Computed values

Crystal & Space group & Method & Transverse sound velocity v_t of the polycrystalline aggregate [km/s] & Debye temperature from elastic constants [K] \\
\hline
InAl3As2Sb2 & R3m & AM05 & 2.618 & 287.4 \\
Ru₅CoWTa & Immm & PET-OMat-S (machine-learned potential) & 3.160 & 433.4 \\
Zn₂Cd₂MgSe₅ & Imm2 & DFT-r2SCAN & 2.003 & 226.7 \\
K2YBiSe3S & Pm & PET-OMat-S (machine-learned potential) & 2.203 & 235.0 \\
W₃Nb₅ & R32 & MACE-MPA-0 (machine-learned potential) & 1.876 & 242.8 \\
Al₄PtPd & P4/mmm & DFT-r2SCAN & 2.348 & 306.1 \\
HgCu₂SiSe₂S₂ & Fmm2 & PET-MAD-S 1.6 (machine-learned potential) & 2.129 & 258.0 \\
Sr2CuAgAl4Si2 & C2 & PET-OMat-S (machine-learned potential) & 3.132 & 379.1 \\
AuLa₂Si & Pmmm & DFT-HSE06 & 1.527 & 172.7 \\
Be₄SO₃ & Cm & DFT-PBEsol & 5.967 & 960.5 \\
Mo₃NbTi₄N₄ & I4mm & DFT-PBEsol & 3.839 & 561.0 \\
InB3N4 & Pm & DFT-HSE06 & 4.984 & 806.6 \\
B₃AlP₃As & Amm2 & DFT-PBEsol & 5.011 & 682.0 \\
CrB-type YSi & Cmcm & DFT-PBEsol & 3.843 & 458.0 \\
Fr2K3I2Br3 & C2/m & DFT-PBEsol & 1.163 & 109.1 \\
Ag₈Re & I4/mmm & DFT-PBEsol & 1.637 & 216.7 \\